Sr6In2N (Fm-3m) by r²SCAN -> reflection dip wavelength λ_dip 480 nm, reflectance at the dip 38 %
InHfTe2 (R3m) by r²SCAN+rVV10 -> reflection dip wavelength λ_dip 540 nm, reflectance at the dip 34 %
Sc9Mg5Ni4 (#123) by r²SCAN -> reflection dip wavelength λ_dip 620 nm, reflectance at the dip 49 %
Y6Pt5Ag (#71) by r²SCAN -> reflection dip wavelength λ_dip 400 nm, reflectance at the dip 26 %
Ba5Si6 (#65) by r²SCAN -> reflection dip wavelength λ_dip 690 nm, reflectance at the dip 33 %
MnGa (#139) by r²SCAN -> reflection dip wavelength λ_dip 440 nm, reflectance at the dip 49 %
CsV2WO8 (#164) by r²SCAN+U -> reflection dip wavelength λ_dip 600 nm, reflectance at the dip 5 %
Ba3Zn2In3 (#63) by r²SCAN -> reflection dip wavelength λ_dip 660 nm, reflectance at the dip 49 %
Pd3Pb2Se2 (#166) by r²SCAN -> reflection dip wavelength λ_dip 670 nm, reflectance at the dip 46 %
NbCoRuAl (F-43m) by r²SCAN -> reflection dip wavelength λ_dip 630 nm, reflectance at the dip 46 %
KNb4O5F (#123) by r²SCAN -> reflection dip wavelength λ_dip 450 nm, reflectance at the dip 23 %
V4Ru5Pd (#123) by r²SCAN -> reflection dip wavelength λ_dip 560 nm, reflectance at the dip 63 %